DFT results

r²SCAN predicts that Al2GeO5 [Cmcm, No. 63] has a hole eff. mass (directional harmonic avg.) of 2.081 m_0.

r²SCAN predicts that AgNCO [P21/m] has a hole eff. mass (directional harmonic avg.) of 1.570 m_0.

r2SCAN+rVV10 predicts that MnNaCs2H6 [P-3m1, No. 164] (remark: doubtful) has a hole eff. mass (directional harmonic avg.) of 7.074 m_0.

r²SCAN predicts that Mo2WS5Te [Cm, No. 8] has a hole eff. mass (directional harmonic avg.) of 0.844 m_0.

GGA-PBEsol predicts that AlCaGeO4F [C2/c, No. 15] has a hole eff. mass (directional harmonic avg.) of 2.460 m_0, a G_H of 59.57 GPa, a VRH-averaged elastic modulus E of 152.6 GPa, a highest Gamma-point phonon wavenumber of the calculated cell of 838.1 1/cm, a Poisson's ratio from the Hill-averaged bulk and shear moduli of 0.281 and a polycrystalline longitudinal elastic wave velocity v_l of 6.947 km s⁻¹.

PBEsol+D3(BJ) predicts that Li3PS2O2 [Fmm2, No. 42] has a hole eff. mass (directional harmonic avg.) of 1.198 m_0.

r2SCAN+D3(BJ) gives a sheet of Sn3S2Se4 a hole eff. mass (directional harmonic avg.) of 0.413 m_0.

r²SCAN predicts that SnTiSi2O8 [Pmmm, No. 47] has a hole eff. mass (directional harmonic avg.) of 1.787 m_0.

PBEsol+D3 gives CsRb2Ag3Bi2 [R-3m] a hole eff. mass (directional harmonic avg.) of 0.509 m_0.

r2SCAN+D3(BJ) gives Bi2Sb2SeTe5 [P2/m] a hole eff. mass (directional harmonic avg.) of 0.118 m_0, a median photon energy hν for optical transitions of 2.062 eV and a Sb4SeTe5–Bi4SeTe5 mixing energy (P2/m endmembers as reference) of 4.883 meV per atom.

rVV10 gives a sheet of PbCdBr2I2 [C2/m] (4 layers) a hole eff. mass (directional harmonic avg.) of 0.660 m_0.

HSE predicts that K2CsBr3 [Immm, No. 71] (remark: doubtful) has a hole eff. mass (directional harmonic avg.) of 1.526 m_0.

PBEsol+D3(BJ) gives MgZnHg2SeTe3 [Pmm2] (remark: doubtful: the gap is so narrow that the bands may be inverted) a hole eff. mass (directional harmonic avg.) of 0.070 m_0.

r2SCAN+rVV10 predicts that ordered MoTe1.5S0.5 [Cm, No. 8] has a hole eff. mass (directional harmonic avg.) of 1.533 m_0 and a MoS2–MoTe2 mixing energy (R3m endmembers as reference) of 19.87 meV per atom.

r²SCAN gives HgAlBSnO6 [R3] (remark: doubtful) a hole eff. mass (directional harmonic avg.) of 1.829 m_0.

SCAN+rVV10 gives PtBa6S5 [C2/m, No. 12] (remark: doubtful) a hole eff. mass (directional harmonic avg.) of 1.234 m_0.

DFT-LDA gives BiScO3 [R3c] (remark: doubtful) a hole eff. mass (directional harmonic avg.) of 1.909 m_0.

r2SCAN+rVV10 predicts that NiMn2O8 [P-3, No. 147] has a hole eff. mass (directional harmonic avg.) of 1.557 m_0 and a largest atomic spin magnetic moment of 1.492 μ_B.

SCAN+rVV10 predicts that PbTiO3 [P21/m] has a hole eff. mass (directional harmonic avg.) of 1.238 m_0.

GGA-PBEsol predicts that ordered CuCNTe0.5S0.5 [Pm, No. 6] has a hole eff. mass (directional harmonic avg.) of 0.415 m_0.

WC gives B2Al3N5 [Imm2] (remark: doubtful) a hole eff. mass (directional harmonic avg.) of 0.809 m_0.

TM predicts that SrAs2SeS3 [P1, No. 1] (remark: doubtful) has a hole eff. mass (directional harmonic avg.) of 1.127 m_0.

r2SCAN+D3(BJ) gives ZrTiHfS3Se3 [R3, No. 146] a hole eff. mass (directional harmonic avg.) of 0.274 m_0 and a Hf2ZrS3Se3–Ti2ZrS3Se3 mixing energy (R3 endmembers as reference) of 6.411 meV per atom.

TASK predicts that ordered In0.5Al0.5P0.25Sb0.25As0.5 [Cmm2, No. 35] has a hole eff. mass (directional harmonic avg.) of 0.222 m_0.

r²SCAN gives Cs2GeBrCl4I [I4mm, No. 107] a hole eff. mass (directional harmonic avg.) of 1.194 m_0, a G_H of 6.38 GPa, a VRH-averaged elastic modulus E of 16.18 GPa, an elastic constant C11 of 22.83 GPa, an elastic constant C12 of 6.72 GPa and an elastic constant C13 of 8.75 GPa.

rev-vdW-DF2 predicts that a sheet of 2H-tungsten telluride (2 layers) has a hole eff. mass (directional harmonic avg.) of 0.422 m_0.

rVV10 predicts that a sheet of HfSn4S9Se [Cm] (1 layer) has a hole eff. mass (directional harmonic avg.) of 0.300 m_0.

HSEsol gives Cs4F3Br [Pmmm, No. 47] (remark: doubtful) a hole eff. mass (directional harmonic avg.) of 1.066 m_0.

r2SCAN+D3(BJ) gives ordered Hf0.5Zr0.25Ti0.25S2 [Pm, No. 6] a hole eff. mass (directional harmonic avg.) of 0.723 m_0.

DFT-LDA predicts that a sheet of MoSeTe [P6_3mc, No. 186] (1 layer) has a hole eff. mass (directional harmonic avg.) of 0.845 m_0.

GGA-PBEsol gives ordered KAlSe0.5S1.5 [P1, No. 1] a hole eff. mass (directional harmonic avg.) of 1.511 m_0, a highest Gamma-point phonon wavenumber of the calculated cell of 503.2 1/cm, a median photon energy hν for optical transitions of 6.697 eV and a KAlS2–KAlSe2 mixing energy (C2/c endmembers as reference) of 1.584 meV per atom.

PBEsol+D3 predicts that cadmium metastannate [R3c, No. 161] has a hole eff. mass (directional harmonic avg.) of 2.021 m_0.